Formula, Space group, System, Functional, Remark, Electron band mass [m_0]
cadmium zinc telluride (Cd2Zn3Te5), No. 119, -, SCAN+rVV10, -, 0.09
SiBr4, No. 217, at a pressure of 2 GPa, HSE06+D3, doubtful: two programs disagree under rev-vdW-DF2, 0.99
In3Al2P4Sb, R3m, -, GGA-PBEsol, -, 0.08
C12H10Cl2HgN2O4, P-1, -, LDA, -, 5.60
AgC2N3, No. 63, uniaxial strain ε = +2% along [001], GGA-PBEsol, -, 0.39
C8H20AuF6N4P, C2/m, at 3 GPa, rVV10, doubtful, 1.56
MoH3F3, No. 160, at a pressure of 4 GPa, LDA, -, 2.52
strontium tungsten oxide (Sr3WO6), No. 12, under biaxial strain of -1% in the (010) plane, HSE, -, 0.92
beta-CuCNS, No. 160, -, r²SCAN, -, 1.55
mercury magnesium telluride (Hg2Mg3Te5), No. 160, -, r²SCAN, -, 0.08
C10H12O8, No. 2, at a pressure of 1 GPa, rVV10, doubtful, 4.48
tin silicide (SnSi5), No. 155, -, GAM, -, 0.30
CsKSF6, No. 149, -, r²SCAN, doubtful, 2.41
CClN, No. 107, -, r2SCAN+D4, doubtful, 1.24
intermetallic CsKInBi, No. 160, at a pressure of 0.5 GPa, HSE, -, 0.41
ZrGeO4, I41/a, "-1.5% biaxial strain in the (001) plane, other dimensions held", GGA-PBEsol, -, 0.89